[DFT-r2SCAN] monoclinic Cu2ZnSiTeS3 (No. 8), electron trapped by its own lattice distortion (remark: no self-trapped carrier was found): stabilisation energy of the self-trapped state = 0.00 eV
[DFT-r2SCAN] monoclinic Ca3Ga2P4 (No. 15), electron trapped by its own lattice distortion (remark: no self-trapped carrier was found): stabilisation energy of the self-trapped state = 0.00 eV
[DFT-r2SCAN] trigonal CaIr2P2 (No. 154), self-localized hole (remark: no self-trapped carrier was found): stabilisation energy of the self-trapped state = 0.00 eV
[DFT-r2SCAN] tetragonal BaSrCu2Se2F2 (No. 99), electron trapped by its own lattice distortion (remark: no self-trapped carrier was found): stabilisation energy of the self-trapped state = 0.00 eV
[r2SCAN+rVV10] Ca2MgAs2 (Cmc21), self-trapped hole (remark: no self-trapped carrier was found): stabilisation energy of the self-trapped state = 0.00 eV
[DFT-r2SCAN] orthorhombic YF3 (Pnma), self-trapped electron: stabilisation energy of the self-trapped state = 1.32 eV, level position below the CBM = 2.81 eV, lattice distortion energy = 1.49 eV, barrier height for site-to-site hopping = 0.26 eV
[DFT-r2SCAN] GaAlO3 (Pna21), self-trapped electron (remark: no self-trapped carrier was found): stabilisation energy of the self-trapped state = 0.00 eV
[DFT-r2SCAN] orthorhombic iron disilicide (FeSi2) (No. 64), self-localized hole (remark: no self-trapped carrier was found): stabilisation energy of the self-trapped state = 0.00 eV
[DFT-r2SCAN] monoclinic cadmium tetraphosphide (CdP4) (No. 14), self-localized hole (remark: no self-trapped carrier was found): stabilisation energy of the self-trapped state = 0.00 eV
[r2SCAN+rVV10] α-Bi2O2(SeO3), electron trapped by its own lattice distortion: stabilisation energy of the self-trapped state = 0.44 eV, level position below the CBM = 2.59 eV, lattice distortion energy = 2.15 eV, barrier height for site-to-site hopping = 0.44 eV
[r2SCAN+rVV10] orthorhombic ordered CdSe0.25S0.75 (No. 31), electron trapped by its own lattice distortion (remark: no self-trapped carrier was found): stabilisation energy of the self-trapped state = 0.00 eV
[r2SCAN+rVV10] defect chalcopyrite zinc gallium telluride, self-localized hole (remark: no self-trapped carrier was found): stabilisation energy of the self-trapped state = 0.00 eV
[DFT-r2SCAN] monoclinic AlWO4 (No. 12), electron trapped by its own lattice distortion: stabilisation energy of the self-trapped state = 0.41 eV, level position below the CBM = 1.05 eV, lattice distortion energy = 0.64 eV, barrier height for site-to-site hopping = 0.15 eV
[r2SCAN+rVV10] orthorhombic Ca3In2As4 (No. 58), self-localized hole (remark: no self-trapped carrier was found): stabilisation energy of the self-trapped state = 0.00 eV
[DFT-r2SCAN] rhombohedral Ca2LaNbO6 (No. 146), self-localized hole: stabilisation energy of the self-trapped state = 0.74 eV, level position above the VBM = 2.01 eV, lattice distortion energy = 1.27 eV
[r2SCAN+rVV10] orthorhombic Ag2SnTe2S (No. 36), self-localized hole (remark: no self-trapped carrier was found): stabilisation energy of the self-trapped state = 0.00 eV
[DFT-r2SCAN] triclinic Ba3Nb2O2(PO4)4 (No. 2), self-localized hole: stabilisation energy of the self-trapped state = 1.08 eV, level position above the VBM = 2.66 eV, lattice distortion energy = 1.58 eV
[DFT-r2SCAN] LaBiCu2O2Se2 (P4mm), self-trapped electron (remark: no self-trapped carrier was found): stabilisation energy of the self-trapped state = 0.00 eV
[DFT-r2SCAN] tetragonal Al2CS (No. 115), self-localized hole (remark: no self-trapped carrier was found): stabilisation energy of the self-trapped state = 0.00 eV
[r2SCAN+rVV10] monoclinic InSb2S4Cl (No. 12), electron trapped by its own lattice distortion (remark: no self-trapped carrier was found): stabilisation energy of the self-trapped state = 0.00 eV
[DFT-r2SCAN] monoclinic calcium pyrotantalate (Ca2Ta2O7) (No. 12), electron trapped by its own lattice distortion: stabilisation energy of the self-trapped state = 0.74 eV, level position below the CBM = 1.79 eV, lattice distortion energy = 1.05 eV, barrier height for site-to-site hopping = 0.08 eV
[r2SCAN+rVV10] rhombohedral PtO2N2 (No. 166), self-localized hole (remark: no self-trapped carrier was found): stabilisation energy of the self-trapped state = 0.00 eV
[DFT-r2SCAN] chalcopyrite CuGaS2 (I-42d), self-trapped electron (remark: no self-trapped carrier was found): stabilisation energy of the self-trapped state = 0.00 eV
[r2SCAN+rVV10] C13H11ClCuN3 (Cmc21), self-trapped electron (remark: no self-trapped carrier was found): stabilisation energy of the self-trapped state = 0.00 eV